Q: What does LAK on r²SCAN geometries give for an O atom (bonded to 1 In and 2 Zn; 3.64 Å from the defect) at an O vacancy holding one H (charge -1; as H on metal; the missing O was bonded to 2 Ga and 2 Zn; nearest metals Zn at 2.0 Å, Ga at 2.0 Å, Zn at 2.0 Å, Ga at 2.4 Å and Zn at 3.3 Å) in InGaZnO4 (amorphous) (remark: such values missed their lab check; a learned potential made the glass; metals trap two of the electrons, and in HSE06 such forms are almost never as stable as charge +1)?
A: The oxygen-17 quadrupolar coupling C_Q is 4.86 MHz.